## gaseous TaHCl⁻, triplet, anion of: chlorohydridotantalum
ωB97X-D3(BJ) results
remark: a ground state's spin is unsure
Hirshfeld atomic charge of Ta: -0.36 e
Hirshfeld atomic charge of H: -0.25 e
Hirshfeld atomic charge of Cl: -0.38 e
spin population (Hirshfeld) of the tantalum atom: 1.95
spin population (Hirshfeld) of the hydrogen atom: 0.01
spin population (Hirshfeld) of the chlorine atom: 0.03

## gaseous Ta(OEt)⁺, quartet, cation of: ethoxotantalum
ωB97X-D3(BJ) results
remark: a ground state's spin is unsure
Hirshfeld atomic charge of Ta: 0.88 e
Hirshfeld group charge q(OEt): 0.12 e
spin population (Hirshfeld) of the tantalum atom: 3.00
Hirshfeld spin population of the ethoxide ligand: 0.00

## gaseous TaFCl2⁻, doublet, anion of: dichlorofluorotantalum
ωB97X-D3(BJ) results
Hirshfeld atomic charge of Ta: -0.06 e
Hirshfeld atomic charge of F: -0.27 e
charge on each chlorine atom by Hirshfeld partitioning: -0.33 e
spin population (Hirshfeld) of the tantalum atom: 0.88
spin population (Hirshfeld) of the fluorine atom: 0.00
unpaired spin population on each chlorine from Hirshfeld analysis: 0.06

## gaseous TaF4(OtBu), name: (tert-butoxo)tetrafluorotantalum
ωB97X-D3(BJ) results
Hirshfeld atomic charge of Ta: 0.95 e
lowest Hirshfeld partial charge on any F atom: -0.25 e
maximum Hirshfeld atomic charge q_max(F): -0.23 e
OtBu Hirshfeld charge: 0.01 e

## gaseous TaH, name: tantalum monohydride
ωB97X-D3(BJ) results
remark: a ground state's spin is unsure
Hirshfeld atomic charge of Ta: 0.15 e
Hirshfeld atomic charge of H: -0.15 e
spin population (Hirshfeld) of the tantalum atom: 1.99
spin population (Hirshfeld) of the hydrogen atom: 0.01

## gaseous TaO(OH)⁺, doublet, cation of: hydroxooxotantalum
ωB97X-D3(BJ) results
Hirshfeld atomic charge of Ta: 1.25 e
partial charge (Hirshfeld) of the lone O on central Ta: -0.27 e
q_Hirshfeld(OH): 0.02 e
spin population (Hirshfeld) of the tantalum atom: 1.01
spin population (Hirshfeld) of the terminal oxygen attached to the central tantalum: -0.01
Hirshfeld fragment spin population ρ_spin of the hydroxo ligand: 0.00

## gaseous TaH2Cl3⁻, doublet, anion of: trichlorodihydridotantalum
ωB97X-D3(BJ) results
Hirshfeld atomic charge of Ta: 0.30 e
charge on each hydrogen atom by Hirshfeld partitioning: -0.17 e
lowest Hirshfeld partial charge on any Cl atom: -0.36 e
maximum Hirshfeld atomic charge q_max(Cl): -0.25 e
spin population (Hirshfeld) of the tantalum atom: 0.82
unpaired spin population on each hydrogen from Hirshfeld analysis: 0.01

## gaseous TaCl2(OMe)⁺, doublet, cation of: dichloro(methoxo)tantalum
ωB97X-D3(BJ) results
Hirshfeld atomic charge of Ta: 0.89 e
charge on each chlorine atom by Hirshfeld partitioning: 0.01 e
net Hirshfeld charge on the methoxide ligand: 0.10 e
spin population (Hirshfeld) of the tantalum atom: 0.99
unpaired spin population on each chlorine from Hirshfeld analysis: 0.01
Hirshfeld spin population on the methoxo ligand: 0.00